crystal; space group; case; theory; remark; formation energy E_f [eV]
C3N; Cmmm; neutral C-on-N antisite, 32-atom cell, C-rich; DFT-LDA; doubtful: it includes the strain energy of another functional's geometry; 4.3
CsPbF3; R3c; neutral F vacancy, 30-atom cell, from the pure elements; r2SCAN meta-GGA; -; 5.2
Fe11Co5; P4/mmm; neutral Co vacancy (site 1 of 3), 32-atom cell, Fe-rich; r2SCAN meta-GGA; -; 2.0
In₂Ga₂Se₃Te; Cm; neutral Se-on-Te antisite, vs. pure elements, 48 atoms/cell; optPBE-vdW; doubtful: it includes the strain energy of another functional's geometry; -0.6
Hf4N5; I4/m; neutral N vacancy (5-fold site), 36-atom cell, N-rich; HSE06 hybrid DFT; doubtful: it includes the strain energy of another functional's geometry; 3.7
Ca₂GeP₂; Cmc2₁; neutral Ge-site vacancy, vs. pure elements, 30 atoms/cell; DFT (PBEsol); -; 1.4
ScRuGa; P6̄2m; neutral Ru-on-Ga antisite (next to 3 Ru and 6 Sc), vs. pure elements, 27 atoms/cell; rMS-RPBEl; doubtful: it includes the strain energy of another functional's geometry; 1.7
BaPd₃Ga₂; P6/mmm; neutral Ba-site vacancy, vs. pure elements, 36 atoms/cell; HSE06 hybrid DFT; doubtful: it includes the strain energy of another functional's geometry; 1.9